First-principles data

- InGaZnO4 in the amorphous state, O atom (bonded to 2 In and 1 Ga; 3.69 Å from the defect) at an O vacancy holding one H (charge +1; as H on metal; the missing O was bonded to 3 In and 1 Ga; nearest metals In at 1.9 Å, In at 2.1 Å, Ga at 2.4 Å, In at 2.4 Å and Ga at 3.3 Å): HSE06 on r2SCAN geometries (remark: such values missed their lab check; a learned potential made the glass; includes a lasting rearrangement of the glass) electric quadrupole coupling constant C_Q of the O-17 nucleus 4.65 MHz
- bare Ru(0001), reaction NH2* → NH* + H* (ligand's decomposition on a metal; following NH3 → NH2* + H), 1.01 nm² cell: r2SCAN+rVV10 (remark: not checked against measurements) reaction energy (negative = exothermic) -0.70 eV
- single hydrogen atom on the (110) face of molybdenum: RPBE (remark: the same calculation in r2SCAN+rVV10 missed its lab check on barriers) surface migration energy by the hopping mechanism, easiest direction 0.073 eV, hopping diffusion barrier E_hop along the next-easiest direction after the easiest 0.191 eV
- a-SiO2 with F at an areal density of 4.1 × 10¹⁴ cm⁻², etch step (*O)SiF3 + HCl(g) → *OH + SiClF3(g) (HCl breaking the last Si-O back bond; once the site has reacted with 1 HF), reacting Si initially has nearest neighbors F at 1.56, 1.57 and 1.57 Å and O at 1.61 Å and loses its bond to the one at 1.61 Å, 1.45 nm² cell: r2SCAN+rVV10 (remark: not checked against measurements; one patch of a glass that a learned potential made; one site of one small amorphous model; the surface is metastable, as it has a lower form) initial-state adsorption energy Ead (negative for binding) -0.19 eV, relative energy of the separated products (separated reactants = 0) 0.29 eV, reaction energy from separated reactants to adsorbed products -0.09 eV, energy required to desorb the volatile reaction product 0.38 eV
- H-terminated Si(100)-(2×1), one H per dimer atom, after substituting Br for 1.7 H per nm², 1.18 nm² surface cell: r2SCAN+rVV10 number of cleaved back bonds in the supercell 0.0
- substrate-free HfO2 film with a thickness of 8 cation layers, cut parallel to the (101) plane of the polar Pca21 crystal, polar axis c, with 1 × (O²⁻ added on the positive face and O²⁻ taken off on the negative face) per 36 Å² cell: HSE06 on r2SCAN+rVV10 geometries (remark: not checked against measurements) ΔE_bulk of the parent phase relative to the m-phase (P21/c) 72.4 meV per cation, vacuum level offset ΔE_vac (positive polar face minus negative polar face) 1.42 eV, Δ(E_vac − E_VBM) relative to the bare film (bulk VBM, mean of the two faces) -0.73 eV